DFT results

| compound | symmetry | case | functional | result |
|---|---|---|---|---|
| Sr2YCoO5 | P21 | - | r²SCAN+U | formation energy -2.79 eV per atom |
| Bi4Se5 | R-3m | - | r²SCAN+rVV10 | calculated energy band gap 0.00 eV |
| Cu2Pd3Te4 | P-3m1 | - | r²SCAN+rVV10 | formation energy -0.25 eV per atom |
| RuNb2O6 | P321 | - | r2SCAN | formation energy -2.42 eV per atom |
| Au2GeMoO6 | P-4 | - | r2SCAN | volume 13.9 Å3/atom |
| Co3Rh5 | C2/m | double counting: fixed, bands: r2scan, kelvin: 600 | r²SCAN+DMFT at 600 K with a fixed double counting, paramagnetic | band gap of the paramagnetic state from DMFT 0.0 eV; largest persistent on-site moment along one axis in the paramagnetic DMFT solution 0.81 μB; largest equal-time local moment along one axis in DMFT 1.63 μB |
| GaAlTeS | R3m | - | G0W0@r²SCAN (with r²SCAN's spin-orbit coupling added) | calculated G0W0+SOC direct band gap 1.75 eV; lowest direct bandgap relative to the fundamental bandgap (one-shot GW with spin-orbit interaction) 0.35 eV |
| Ti4Cu8Al3Sn | Pm-3m | - | r2SCAN | B0 146 GPa |